The etch step (*O)2SiF2 + HF(g) + NH3(g) → (*O)SiF3 + *OH + NH3(g) (HF breaking the Si-O back bond, with NH3 as the proton's relay; once the site has reacted with 1 HF) on α-quartz SiO2(10-10) surface with 7.6 vicinal Si-OH groups per nm² (cell area 1.31 nm²) was studied in rev-vdW-DF2//r²SCAN+rVV10 (remark: not checked against measurements; a proton is already shared or passed in the adsorbed state), where its co-adsorption energy of the two reactant molecules (negative if bound) equals -1.72 eV.